{"formula": "TiTaGaC", "sg": "P-3m1", "xc": "RPA@r2SCAN", "formation energy per atom [eV atom⁻¹]": -0.71}
{"formula": "ZrCoAs", "sg": "F-43m", "case": "+1.2% biaxial strain in the (001) plane", "xc": "HSE", "atomic volume [A^3/atom]": 16.3}
{"formula": "BaPb2SrO4", "sg": "P4/mmm", "xc": "LDA", "VRH shear modulus G [GPa]": 50.58, "aggregate Young's modulus Y (VRH) [GPa]": 130.6, "ν_VRH": 0.291, "isotropic aggregate VP [km s⁻¹]": 4.544, "polycrystalline shear wave velocity [km s⁻¹]": 2.467, "Debye temperature (elastic) [K]": 315.2}
{"formula": "AlPTeSe3", "sg": "P1", "xc": "OFR2", "calculated Eg [eV]": 0.80}
{"formula": "KC4N3", "sg": "P-1", "xc": "HSE", "calculated Eg [eV]": 5.09}
{"formula": "CaTlO6Br", "sg": "P312", "xc": "GGA-PBEsol", "remark": "doubtful", "hole effective mass (harmonic mean over directions) [m_e]": 3.968}
{"formula": "Hg4SSe2Te", "sg": "Pmm2", "xc": "GGA-PBEsol", "formation energy per atom [eV atom⁻¹]": -0.18}
{"formula": "SrAuLiSi2", "sg": "I-4m2", "xc": "PET-OMAD-S (machine-learned potential)", "bulk elastic modulus [GPa]": 69}
{"formula": "MgSc3Co2", "sg": "P4/mmm", "xc": "r2SCAN+rVV10", "total magnetic moment per atom [μB/atom]": 0.18}
{"formula": "MgAgVO4", "sg": "I-4", "xc": "GGA-PBEsol", "atomic volume [A^3/atom]": 15.1}
{"formula": "HfTiAu", "sg": "P4/nmm", "xc": "MACE-MPA-0 (machine-learned potential)", "formation energy per atom [eV atom⁻¹]": -0.38}
{"formula": "CoIrAg", "sg": "I4mm", "case": "in the CoNiAg lattice", "xc": "r²SCAN", "electronic DOS in a window of about ±0.2 eV centered on the Fermi energy [states/eV per atom]": 0.816, "⟨vF⟩ [10⁵ m/s]": 4.064, "spin polarisation of the electronic states near the Fermi level [%]": -22.14, "maximum local spin moment [μ_B]": 1.929}
{"formula": "Zn4InGaO7", "sg": "P6_3/mmc", "case": "-3.6% (11-20) biaxial strain, out-of-plane dimension fixed", "xc": "r²SCAN", "lowest zone-center optical phonon frequency (negative if imaginary) [1/cm]": 19.91, "average high-frequency dielectric constant": 4.016, "orientationally averaged refractive index in the long-wavelength limit": 2.004}
{"formula": "BaTiP2O8", "sg": "P-3m1", "xc": "MACE-MPA-0 (machine-learned potential)", "lowest zone-center optical phonon frequency (negative if imaginary) [1/cm]": -79.11}
{"formula": "Pt2MgGa", "sg": "P4/mmm", "xc": "GGA-PBEsol", "bulk elastic modulus [GPa]": 159}
{"formula": "Ba2CaB2Se4O2", "sg": "P-1", "xc": "HLE16", "calculated Eg [eV]": 3.43}
{"formula": "SrMg2Ti2O7", "sg": "Imm2", "case": "at 4 GPa", "xc": "GW (G0W0 from PBE)", "calculated Eg [eV]": 3.99}
{"formula": "BaAg2", "sg": "P6/mmm", "xc": "LDA", "formation energy per atom [eV atom⁻¹]": -0.23}
{"formula": "scandium(III) sulfide", "sg": "C2/m", "xc": "r²SCAN", "atomic volume [A^3/atom]": 21.4}
{"formula": "Cu2SnSSe2", "sg": "Cmc2_1", "xc": "PET-MAD-S 1.6 (machine-learned potential)", "atomic volume [A^3/atom]": 22.2}
{"formula": "BaSrCdSb2", "sg": "Cmc2_1", "xc": "HISS", "conduction-band effective mass [m_e]": 0.27}
{"formula": "NaAgGa2Te4", "sg": "I-4", "case": "-0.75% biaxial strain parallel to (001)", "xc": "r²SCAN", "remark": "without LO-TO splitting", "maximum zone-center phonon frequency (no LO-TO splitting) [1/cm]": 205}
{"formula": "Fr2MnCdBrCl5", "sg": "Cm", "xc": "GGA-PBEsol", "calculated Eg [eV]": 2.09}
{"formula": "InAlN2", "sg": "R-3m", "case": "at 2.5 GPa", "xc": "SCAN", "atomic volume [A^3/atom]": 10.3}